First-principles data

La6Ge2PS3 (#12) was studied in r2SCAN+rVV10, where its elastic constant (C44) equals 69.8 GPa, its elastic constant (C55) equals 34.7 GPa, its elastic constant (C66) equals 33.3 GPa, its elastic constant (C15) equals 18.9 GPa, its elastic constant (C25) equals -8.1 GPa and its elastic constant (C35) equals -5.3 GPa.

Sr2PtHfO6 (#14) was studied in r²SCAN, where its elastic constant (C44) equals 70.2 GPa, its elastic constant (C55) equals 70.3 GPa, its elastic constant (C66) equals 112 GPa, its elastic constant (C15) equals -5.8 GPa, its elastic constant (C25) equals -5.1 GPa and its elastic constant (C35) equals 10.9 GPa.